Computed values

According to DFT-r2SCAN, SrRhCuIn [R3m] has a bandwidth of hyperbolic dispersion of 0.00 eV and an average interband contribution to Im(ε) in the 800–2500 nm range of 15.